First-principles data

Zn2Ni15Y2 [R-3m]
functional: DFT-r2SCAN
V/N: 12.5 Å3/atom